Simulation summary

Q: What does PBEsol give for In substituting for Sn in SnSSe in I41md (1 in 8)?
A: The ΔE$_{sub}$ is 0.51 eV.

Task: estimate the vdW-DF-cx result for Na substituting for Hf (site 3 of 4) in Hf4ZrTi2IrSi8 in Pm (25% Na).
Answer: density of states within about 0.4 eV of the Fermi energy 0.398 states/eV per atom

Task: estimate the LAK result for the (0001) face of Rh$_2$S$_3$ (rhodium(III) sulfide) in R$\bar{3}$c (10.6-Å-thick slab).
Answer: calculated smallest direct gap 0.799 eV
In experiments on bulk Rh2S3 (orthorhombic, Pbcn), the band gap is 0.8 eV (thermal gap).

Task: estimate the LAK result for the (11$\bar{2}$0) face of RbAsF$_6$ (rubidium hexafluoroarsenate) in R$\bar{3}$ (11.4-Å-thick slab).
Answer: IP 9.98 eV